Calculated properties

Within r2SCAN+rVV10 shifted to the HSE06 gap, C14H16N6O2 (Cc, monoclinic) is found to have a n(589 nm) at 19° from c of 1.76, a refractive index along the b axis at 589 nm of 1.77 and a principal refractive index at 589 nm (36° from a) of 1.99.
Cu2SiSe3 (Cmc21, orthorhombic) was studied in r2SCAN shifted to the HSE06 gap, where its refractive index for 589 nm light polarised parallel to the a-axis equals 3.36, its refractive index along the b axis at 589 nm equals 3.27 and its refractive index nc at 589 nm equals 3.60.
Within r2SCAN+U shifted to the HSE06 gap, Pb2CrUO6 (C2/m, monoclinic) is found to have a refractive index at 589 nm in a direction 20° from the b axis of 2.53, a n(589 nm) at 20° from c of 2.54 and a refractive index n at 589 nm for polarisation normal to (100) of 2.59.
Within r2SCAN+rVV10 shifted to the HSE06 gap, Ce2SnBr8 (C2/m, monoclinic) is found to have a n(589 nm) at 38° from c of 1.93, a refractive index at 589 nm in a direction 4° from the b axis of 2.06 and a principal refractive index at 589 nm (40° from a) of 2.09.